Simulation summary

## W2Ru3Pt3 [P-6m2]
GGA-PBEsol results
density of states within about 0.2 eV of the Fermi level: 0.647 states/eV per atom
shear modulus (Hill average): 158.7 GPa
Young's modulus (Hill average): 411.0 GPa
elastic constant C11: 525.9 GPa
elastic constant C12: 240.0 GPa
elastic constant C13: 212.2 GPa

## InGa4P2Sb3 [R3m], on the lattice of InGa4P2As3
rev-vdW-DF2 results
density of states within about 0.2 eV of the Fermi level: 0.026 states/eV per atom

## Ga3BNAs3 [Cm]
r2SCAN+SOC results
density of states within about 0.2 eV of the Fermi level: 0.053 states/eV per atom

## TaPt2 [I4/mmm]
GAM results
density of states within about 0.2 eV of the Fermi level: 0.451 states/eV per atom
mean Fermi velocity: 4.579 10⁵ m/s
Drude plasma energy (mean over directions): 4.194 eV
Drude plasma energy (in the basal plane): 4.417 eV
Drude plasma energy (along c): 3.709 eV
resistivity times mean free path, ρλ (mean over directions): 14.82 10⁻¹⁶ Ω m²